In2NaLiO2 (No. 123), 2/2 superlattice by MACE-MPA-0 (machine-learned potential) → energy of formation -1.11 eV/atom
CoNi3Al4Si4 (P21/m), 4 + 4 superlattice by DFT (LDA) → energy of formation -0.52 eV/atom
WGeSi (No. 65) by DFT-PBEsol → energy of formation -0.17 eV/atom
YNiIr (No. 28), 2/2 superlattice by PET-OMat-S (machine-learned potential) → energy of formation -0.66 eV/atom
Cd4SSeTe2 (No. 6) by MACE-MPA-0 (machine-learned potential) → energy of formation -0.55 eV/atom
Y2TaNbO8 (No. 115), 1/1 superlattice by DFT-PBE (remark: doubtful: it includes the strain energy of another functional's geometry) → energy of formation -3.15 eV/atom
TiPt2NiSi4 (No. 6) by DFT-PBE → energy of formation -0.55 eV/atom
cubic perovskite LaGaO3 by DFT-PBE (remark: doubtful: it includes the strain energy of another functional's geometry) → energy of formation -2.58 eV/atom
Hf2S2TeSe (No. 156), 1/1 superlattice by rev-vdW-DF2 → energy of formation -1.49 eV/atom
orthorhombic SiS2 by DFT (LDA) → energy of formation -0.75 eV/atom; vs measured: formation enthalpy = -250.6 kJ/mol (298 K)
CoPdNi (No. 156) by PET-OMat-S (machine-learned potential) → energy of formation 0.07 eV/atom
Co2Pt2CuNi (Pmm2), 1 + 1 superlattice by PET-OMat-S (machine-learned potential) → energy of formation -0.06 eV/atom